Relaxed structures from a DFT study of an Al vacancy near the interface of pseudomorphic Al0.5Ga0.5N on GaN(0001)

They can include metastable forms and reference structures, such as a clean host or a free molecule. Learned potentials proposed many of the starting structures, and made any amorphous part.

A periodic cell (Al39Ga120N160, charge -2, net moment 1 μB), relaxed in HSE06:
319
Lattice="12.7344 0 0 0 11.0283 0 0 0 25.6158" pbc="T T T"
N -0.001 1.841 0.733
N 3.179 1.833 0.683
N 6.371 1.835 0.729
N 9.551 1.838 0.688
N 1.586 4.593 0.684
N 4.777 4.586 0.715
N 7.96 4.592 0.687
N 11.144 4.596 0.733
N 3.176 7.36 0.715
N 6.378 7.359 0.68
N 9.556 7.354 0.731
N 12.729 7.352 0.685
N 1.588 10.113 0.73
N 4.773 10.111 0.683
N 7.966 10.113 0.73
N 11.14 10.109 0.683
Ga 1.595 0.922 1.337
Ga 4.77 0.917 1.32
Ga 7.965 0.922 1.338
Ga 11.138 0.915 1.326
Ga 0.005 3.68 1.34
Ga 3.179 3.673 1.314
Ga 6.37 3.678 1.329
Ga 9.546 3.674 1.327
Ga 1.588 6.432 1.315
Ga 4.778 6.436 1.304
Ga 7.957 6.43 1.32
Ga 11.148 6.437 1.339
Ga 3.187 9.193 1.328
Ga 6.363 9.192 1.318
Ga 9.556 9.193 1.337
Ga 12.729 9.187 1.323
N 1.592 0.921 3.303
N 4.773 0.919 3.293
N 7.961 0.92 3.303
N 11.14 0.917 3.296
N 0.001 3.677 3.305
N 3.18 3.675 3.289
N 6.369 3.677 3.298
N 9.549 3.675 3.297
N 1.589 6.432 3.29
N 4.777 6.435 3.284
N 7.958 6.432 3.293
N 11.144 6.434 3.304
N 3.185 9.192 3.297
N 6.365 9.191 3.291
N 9.553 9.191 3.303
N 12.731 9.189 3.294
Ga 3.184 1.84 3.922
Ga 6.365 1.838 3.918
Ga 9.551 1.838 3.926
Ga 12.733 1.837 3.922
Ga 1.593 4.596 3.921
Ga 4.774 4.597 3.91
Ga 7.958 4.596 3.922
Ga 11.141 4.595 3.923
Ga 0.002 7.352 3.923
Ga 3.184 7.351 3.91
Ga 6.365 7.352 3.915
Ga 9.549 7.352 3.921
Ga 1.591 10.108 3.918
Ga 4.775 10.11 3.92
Ga 7.957 10.108 3.92
Ga 11.143 10.109 3.926
N 3.183 1.838 5.886
N 6.366 1.838 5.884
N 9.55 1.838 5.889
N 12.733 1.838 5.887
N 1.591 4.595 5.886
N 4.774 4.596 5.879
N 7.958 4.595 5.886
N 11.141 4.595 5.887
N 0 7.352 5.887
N 3.183 7.352 5.879
N 6.366 7.352 5.881
N 9.55 7.352 5.886
N 1.591 10.109 5.884
N 4.775 10.109 5.885
N 7.958 10.109 5.885
N 11.142 10.109 5.889
Ga 1.591 0.918 6.516
Ga 4.774 0.919 6.515
Ga 7.957 0.918 6.516
Ga 11.142 0.919 6.518
Ga -0.001 3.676 6.517
Ga 3.184 3.677 6.514
Ga 6.365 3.676 6.514
Ga 9.55 3.676 6.517
Ga 1.592 6.434 6.514
Ga 4.774 6.433 6.512
Ga 7.957 6.434 6.514
Ga 11.141 6.433 6.517
Ga 0 9.19 6.517
Ga 3.182 9.189 6.513
Ga 6.366 9.189 6.514
Ga 9.549 9.19 6.517
N 1.59 0.918 8.477
N 4.774 0.919 8.473
N 7.957 0.918 8.477
N 11.141 0.919 8.476
N 3.182 3.676 8.473
N 6.365 3.676 8.475
N 9.549 3.676 8.476
N 12.733 3.675 8.478
N 1.591 6.433 8.473
N 4.773 6.433 8.474
N 7.957 6.433 8.473
N 11.141 6.433 8.478
N -0.001 9.19 8.475
N 3.182 9.189 8.475
N 6.366 9.19 8.473
N 9.549 9.19 8.478
Ga 3.183 1.839 9.11
Ga 6.364 1.837 9.113
Ga 9.55 1.838 9.112
Ga 12.732 1.837 9.114
Ga 1.592 4.596 9.11
Ga 4.773 4.594 9.112
Ga 7.958 4.596 9.11
Ga 11.14 4.594 9.114
Ga 0 7.352 9.111
Ga 3.181 7.351 9.112
Ga 6.366 7.352 9.109
Ga 9.548 7.351 9.114
Ga 1.59 10.108 9.113
Ga 4.775 10.109 9.11
Ga 7.956 10.108 9.114
Ga 11.142 10.109 9.112
N 3.184 1.839 11.063
N 6.363 1.836 11.069
N 9.551 1.838 11.065
N 12.73 1.836 11.071
N 1.592 4.596 11.063
N 4.771 4.593 11.067
N 7.959 4.596 11.063
N 11.138 4.593 11.07
N 0 7.353 11.064
N 3.179 7.35 11.067
N 6.367 7.353 11.062
N 9.546 7.35 11.07
N 1.587 10.107 11.07
N 4.776 10.11 11.063
N 7.954 10.107 11.07
N 11.143 10.11 11.065
Ga 1.592 0.919 11.706
Ga 4.771 0.917 11.715
Ga 7.958 0.919 11.706
Ga 11.138 0.917 11.718
Ga 0 3.677 11.705
Ga 3.18 3.674 11.716
Ga 6.366 3.677 11.705
Ga 9.546 3.674 11.716
Ga 1.588 6.431 11.716
Ga 4.775 6.434 11.704
Ga 7.954 6.431 11.716
Ga 11.143 6.434 11.706
Ga 3.184 9.19 11.705
Ga 6.362 9.188 11.716
Ga 9.55 9.191 11.706
Ga 12.73 9.188 11.717
N 6.395 3.693 13.649
N 4.804 6.45 13.648
N 3.212 9.207 13.65
N 1.621 0.936 13.652
N 4.743 0.902 13.673
N 7.987 0.936 13.652
N 11.11 0.9 13.678
N 0.028 3.693 13.651
N 3.152 3.658 13.673
N 9.519 3.657 13.675
N 1.56 6.415 13.674
N 7.926 6.415 13.674
N 11.171 6.45 13.652
N 6.335 9.172 13.674
N 9.58 9.208 13.652
N 12.702 9.172 13.676
Ga 0.002 1.839 14.286
Al 3.181 1.838 14.271
Ga 6.367 1.84 14.287
Al 9.546 1.836 14.271
Al 1.589 4.594 14.27
Ga 4.776 4.599 14.289
Al 7.954 4.593 14.268
Ga 11.143 4.596 14.285
Al 6.361 7.35 14.273
Al 12.732 7.35 14.271
Ga 3.187 7.352 14.29
Ga 9.55 7.353 14.286
Ga 1.594 10.109 14.287
Al 4.771 10.109 14.27
Ga 7.959 10.11 14.287
Al 11.139 10.106 14.273
N 7.925 4.574 16.15
N 3.15 1.819 16.155
N 9.517 1.818 16.158
N 0.026 1.853 16.233
N 6.394 1.854 16.231
N 1.556 4.575 16.151
N 4.802 4.613 16.23
N 11.169 4.611 16.232
N 6.33 7.332 16.155
N 12.7 7.333 16.156
N 3.212 7.368 16.23
N 9.577 7.368 16.23
N 1.618 10.125 16.231
N 4.74 10.093 16.151
N 7.987 10.125 16.231
N 11.108 10.088 16.161
Al 1.599 0.921 16.813
Ga 4.763 0.913 16.823
Al 7.96 0.92 16.815
Ga 11.131 0.911 16.818
Al 0.006 3.681 16.811
Ga 3.174 3.674 16.827
Al 6.369 3.682 16.818
Ga 9.535 3.671 16.817
Ga 1.585 6.426 16.827
Al 4.778 6.436 16.839
Ga 7.942 6.425 16.821
Al 11.146 6.437 16.812
Al 3.191 9.191 16.819
Ga 6.351 9.182 16.822
Al 9.551 9.19 16.816
Ga 12.726 9.181 16.822
N 1.621 0.938 18.695
N 7.994 0.937 18.697
N 0.026 3.692 18.696
N 6.41 3.696 18.688
N 4.808 6.454 18.71
N 11.172 6.451 18.694
N 3.22 9.221 18.689
N 9.581 9.205 18.701
N 4.743 0.91 18.77
N 11.109 0.895 18.768
N 3.138 3.658 18.757
N 9.521 3.654 18.766
N 1.552 6.405 18.757
N 7.93 6.404 18.753
N 6.328 9.184 18.754
N 12.702 9.168 18.769
Ga 0.01 1.841 19.343
Al 9.541 1.831 19.343
Al 1.587 4.594 19.343
Al 7.945 4.591 19.345
Ga 11.149 4.602 19.343
Al 4.765 10.107 19.348
Al 11.134 10.097 19.346
Al 3.174 1.845 19.353
Ga 6.375 1.857 19.356
Ga 4.785 4.619 19.43
Al 0 7.339 19.352
Al 6.352 7.347 19.403
Ga 9.545 7.347 19.36
Ga 3.209 7.352 19.431
Ga 1.611 10.108 19.357
Ga 7.955 10.107 19.36
N 3.117 1.784 21.235
N 9.528 1.824 21.234
N 1.541 4.567 21.232
N 7.934 4.565 21.234
N 12.659 7.323 21.233
N 6.518 7.444 21.197
N 4.736 10.104 21.236
N 11.108 10.088 21.235
N 6.432 1.815 21.309
N 0.015 1.865 21.303
N 4.809 4.37 21.276
N 11.17 4.609 21.303
N 9.612 7.361 21.31
N 3.007 7.496 21.277
N 1.585 10.167 21.309
N 8.02 10.154 21.309
Ga 4.764 0.924 21.849
Ga 3.189 3.673 21.844
Ga 1.595 6.44 21.844
Ga 6.355 9.164 21.849
Al 1.579 0.93 21.869
Al 7.983 0.915 21.868
Ga 11.132 0.909 21.861
Al 0.005 3.686 21.865
Al 6.361 3.663 21.855
Ga 9.537 3.676 21.862
Ga 7.92 6.438 21.851
Al 11.144 6.432 21.868
Al 3.169 9.196 21.853
Al 9.552 9.18 21.858
Ga 12.731 9.168 21.851
N 1.614 0.944 23.775
N 4.741 0.907 23.829
N 8.007 0.942 23.775
N 11.109 0.897 23.832
N 3.132 3.645 23.832
N 0.029 3.695 23.77
N 6.42 3.682 23.772
N 9.521 3.654 23.834
N 1.538 6.406 23.832
N 7.943 6.408 23.838
N 11.177 6.446 23.774
N 3.211 9.236 23.771
N 6.34 9.193 23.837
N 9.589 9.207 23.768
N 12.697 9.167 23.829
N 4.809 6.454 24.035
Ga 4.778 4.549 24.332
Ga 3.144 7.38 24.331
Ga 0.001 1.844 24.385
Al 3.175 1.834 24.386
Ga 6.377 1.835 24.376
Al 9.551 1.838 24.396
Al 1.588 4.594 24.386
Al 7.957 4.594 24.39
Ga 11.147 4.597 24.385
Al 12.727 7.346 24.388
Al 6.414 7.382 24.369
Ga 9.561 7.351 24.378
Ga 1.589 10.118 24.378
Al 4.773 10.113 24.384
Ga 7.969 10.117 24.376
Al 11.14 10.103 24.388

A periodic cell (Al39Ga120N160, charge -3), relaxed in HSE06:
319
Lattice="12.7344 0 0 0 11.0283 0 0 0 25.6158" pbc="T T T"
N 3.176 1.83 0.693
N 6.375 1.831 0.739
N 9.554 1.841 0.697
N 12.732 1.844 0.741
N 1.587 4.594 0.694
N 7.961 4.594 0.699
N 11.145 4.597 0.742
N 6.415 7.382 0.723
N 9.564 7.355 0.741
N 12.726 7.353 0.694
N 1.585 10.118 0.739
N 4.774 10.112 0.695
N 7.972 10.12 0.74
N 11.141 10.111 0.692
N 4.778 4.553 0.75
N 3.147 7.378 0.75
Ga 4.781 6.438 1.2
Ga 1.595 0.923 1.34
Ga 4.77 0.917 1.322
Ga 7.966 0.923 1.341
Ga 11.139 0.917 1.329
Ga 0.008 3.684 1.342
Ga 3.184 3.672 1.322
Ga 6.367 3.676 1.338
Ga 9.544 3.678 1.33
Ga 1.589 6.437 1.323
Ga 7.961 6.435 1.332
Ga 11.15 6.439 1.342
Ga 3.184 9.193 1.337
Ga 6.369 9.196 1.33
Ga 9.556 9.192 1.34
Ga 12.731 9.187 1.325
N 1.591 0.922 3.312
N 4.773 0.922 3.302
N 7.964 0.922 3.313
N 11.141 0.918 3.304
N -0.001 3.677 3.313
N 3.175 3.673 3.305
N 6.376 3.675 3.315
N 9.552 3.675 3.305
N 1.583 6.43 3.306
N 4.778 6.436 3.262
N 7.965 6.43 3.311
N 11.145 6.435 3.314
N 3.184 9.201 3.314
N 6.367 9.2 3.309
N 9.554 9.192 3.312
N 12.731 9.19 3.303
Ga -0.001 1.839 3.924
Ga 3.184 1.842 3.925
Ga 6.366 1.84 3.922
Ga 9.552 1.84 3.928
Ga 1.593 4.597 3.925
Ga 4.774 4.61 3.89
Ga 7.96 4.596 3.927
Ga 11.142 4.596 3.925
Ga 3.195 7.347 3.89
Ga 6.356 7.348 3.897
Ga 0.003 7.353 3.927
Ga 9.55 7.352 3.925
Ga 1.592 10.109 3.922
Ga 4.775 10.114 3.925
Ga 7.958 10.11 3.924
Ga 11.144 10.109 3.927
N 3.183 1.838 5.894
N 6.367 1.838 5.893
N 9.551 1.839 5.896
N 12.733 1.839 5.893
N 1.59 4.596 5.895
N 4.774 4.597 5.877
N 7.96 4.595 5.896
N 11.142 4.596 5.894
N -0.001 7.354 5.896
N 3.184 7.352 5.877
N 6.366 7.353 5.88
N 9.552 7.354 5.895
N 1.589 10.111 5.893
N 4.775 10.112 5.894
N 7.96 10.111 5.894
N 11.143 10.111 5.895
Ga 1.591 0.92 6.517
Ga 4.775 0.92 6.517
Ga 7.957 0.92 6.518
Ga 11.142 0.92 6.519
Ga 0 3.677 6.518
Ga 3.187 3.68 6.509
Ga 6.362 3.679 6.509
Ga 9.55 3.678 6.519
Ga 1.596 6.436 6.51
Ga 4.774 6.434 6.504
Ga 7.955 6.436 6.511
Ga 11.142 6.434 6.519
Ga 0 9.191 6.519
Ga 3.183 9.187 6.509
Ga 6.366 9.188 6.51
Ga 9.55 9.191 6.519
N 1.589 0.919 8.481
N 4.774 0.92 8.478
N 7.958 0.92 8.482
N 11.141 0.919 8.48
N 3.183 3.677 8.474
N 6.365 3.677 8.476
N 9.55 3.676 8.48
N 12.732 3.676 8.482
N 1.591 6.434 8.474
N 4.773 6.434 8.473
N 7.957 6.434 8.475
N 11.141 6.433 8.482
N 3.181 9.19 8.476
N 6.366 9.191 8.474
N 9.55 9.191 8.482
N 12.733 9.191 8.48
Ga 3.183 1.841 9.108
Ga 6.364 1.839 9.111
Ga 9.55 1.839 9.113
Ga 12.732 1.838 9.115
Ga 1.593 4.597 9.108
Ga 4.773 4.596 9.108
Ga 7.957 4.597 9.108
Ga 11.14 4.595 9.115
Ga 0.001 7.353 9.11
Ga 3.182 7.352 9.109
Ga 6.366 7.353 9.106
Ga 9.547 7.352 9.113
Ga 1.59 10.109 9.112
Ga 4.775 10.109 9.107
Ga 7.955 10.109 9.113
Ga 11.142 10.11 9.113
N 3.183 1.84 11.062
N 6.363 1.837 11.068
N 9.552 1.839 11.066
N 12.729 1.836 11.072
N 1.592 4.597 11.063
N 4.771 4.594 11.066
N 7.959 4.596 11.063
N 11.138 4.594 11.071
N 0 7.354 11.064
N 3.179 7.351 11.066
N 6.367 7.354 11.061
N 9.546 7.351 11.07
N 1.587 10.108 11.07
N 4.775 10.11 11.062
N 7.954 10.108 11.07
N 11.143 10.111 11.067
Ga 1.592 0.92 11.705
Ga 4.771 0.918 11.713
Ga 7.958 0.92 11.705
Ga 11.138 0.917 11.72
Ga 0 3.677 11.705
Ga 3.18 3.675 11.714
Ga 6.366 3.678 11.703
Ga 9.546 3.675 11.716
Ga 1.588 6.432 11.715
Ga 4.775 6.434 11.702
Ga 7.954 6.432 11.714
Ga 11.142 6.435 11.705
Ga 3.183 9.191 11.703
Ga 6.362 9.188 11.714
Ga 9.55 9.191 11.706
Ga 12.73 9.189 11.717
N 0.027 3.693 13.65
N 6.395 3.693 13.646
N 4.803 6.451 13.644
N 3.211 9.208 13.647
N 1.62 0.937 13.65
N 4.742 0.903 13.669
N 7.988 0.937 13.65
N 11.11 0.9 13.679
N 3.151 3.659 13.67
N 9.519 3.657 13.673
N 1.559 6.416 13.671
N 7.926 6.416 13.671
N 11.171 6.45 13.65
N 6.335 9.173 13.671
N 9.58 9.209 13.65
N 12.701 9.173 13.675
Ga 0.001 1.84 14.289
Al 3.18 1.838 14.271
Ga 6.366 1.84 14.287
Al 9.546 1.837 14.274
Al 1.588 4.594 14.269
Ga 4.776 4.599 14.288
Al 7.954 4.593 14.266
Ga 11.143 4.597 14.288
Ga 3.186 7.353 14.288
Al 6.361 7.351 14.271
Ga 9.551 7.354 14.287
Al 12.731 7.351 14.272
Ga 1.593 10.11 14.288
Al 4.771 10.111 14.267
Ga 7.959 10.111 14.288
Al 11.138 10.107 14.276
N 1.553 4.574 16.146
N 7.926 4.572 16.143
N 6.33 7.333 16.149
N 4.738 10.096 16.144
N 3.148 1.817 16.152
N 9.516 1.818 16.159
N 0.025 1.854 16.233
N 6.394 1.853 16.227
N 4.801 4.612 16.224
N 11.168 4.612 16.232
N 12.697 7.334 16.153
N 3.21 7.37 16.225
N 9.579 7.37 16.227
N 1.615 10.126 16.228
N 7.988 10.127 16.228
N 11.107 10.088 16.162
Al 1.599 0.922 16.819
Ga 4.762 0.914 16.828
Al 7.96 0.921 16.821
Ga 11.13 0.911 16.825
Al 0.006 3.682 16.816
Ga 3.171 3.673 16.826
Al 6.37 3.681 16.816
Ga 9.534 3.672 16.824
Ga 1.582 6.426 16.826
Al 4.777 6.436 16.834
Ga 7.944 6.424 16.819
Al 11.145 6.439 16.819
Al 3.19 9.194 16.817
Ga 6.35 9.186 16.819
Al 9.55 9.19 16.822
Ga 12.726 9.181 16.829
N 1.621 0.939 18.697
N 7.994 0.937 18.699
N 0.024 3.691 18.697
N 3.132 3.657 18.748
N 6.415 3.695 18.679
N 1.547 6.402 18.748
N 7.934 6.4 18.742
N 4.808 6.455 18.699
N 11.171 6.452 18.697
N 3.221 9.229 18.68
N 6.325 9.191 18.742
N 9.579 9.204 18.704
N 4.742 0.914 18.77
N 11.109 0.895 18.771
N 9.522 3.653 18.768
N 12.702 9.168 18.772
Al 1.587 4.595 19.349
Ga 0.011 1.842 19.353
Al 3.174 1.849 19.363
Al 9.539 1.831 19.352
Ga 6.374 1.861 19.367
Ga 4.785 4.616 19.421
Al 7.942 4.593 19.35
Ga 11.149 4.603 19.353
Al 0.001 7.338 19.362
Ga 9.54 7.346 19.373
Ga 3.205 7.355 19.422
Al 6.357 7.351 19.389
Ga 1.614 10.107 19.368
Al 4.764 10.108 19.353
Ga 7.95 10.104 19.374
Al 11.132 10.095 19.355
N 3.115 1.783 21.24
N 9.528 1.826 21.24
N 4.81 4.341 21.247
N 1.542 4.569 21.233
N 7.931 4.566 21.236
N 12.656 7.322 21.239
N 2.981 7.514 21.247
N 6.551 7.465 21.16
N 4.735 10.103 21.237
N 11.106 10.088 21.241
N 6.434 1.813 21.314
N 0.014 1.868 21.309
N 11.17 4.609 21.309
N 9.612 7.359 21.317
N 1.582 10.172 21.314
N 8.02 10.156 21.316
Al 1.58 0.932 21.881
Ga 4.763 0.922 21.86
Al 7.982 0.914 21.881
Ga 11.131 0.909 21.871
Al 0.008 3.69 21.874
Ga 3.196 3.68 21.859
Al 6.355 3.666 21.866
Ga 9.532 3.679 21.872
Ga 1.605 6.444 21.859
Ga 7.904 6.441 21.87
Al 11.143 6.434 21.88
Al 3.17 9.191 21.865
Ga 6.347 9.151 21.867
Al 9.547 9.178 21.868
Ga 12.733 9.167 21.861
N 1.615 0.944 23.784
N 4.741 0.905 23.837
N 8.006 0.941 23.785
N 11.108 0.899 23.84
N 3.135 3.647 23.838
N 0.03 3.697 23.778
N 6.416 3.683 23.777
N 9.52 3.656 23.842
N 1.542 6.409 23.838
N 7.936 6.41 23.848
N 11.177 6.449 23.784
N 3.21 9.233 23.777
N 6.337 9.187 23.847
N 9.588 9.208 23.776
N 12.697 9.168 23.837
N 4.816 6.458 24.091
Ga 4.779 4.627 24.332
Ga 3.212 7.343 24.332
Ga 0.004 1.846 24.391
Al 3.179 1.844 24.392
Ga 6.372 1.846 24.383
Al 9.548 1.839 24.402
Al 1.598 4.6 24.39
Al 7.946 4.598 24.397
Ga 11.147 4.6 24.391
Al 0.003 7.345 24.394
Al 6.349 7.346 24.391
Ga 9.549 7.348 24.384
Ga 1.599 10.11 24.384
Al 4.771 10.105 24.391
Ga 7.959 10.11 24.383
Al 11.139 10.102 24.394
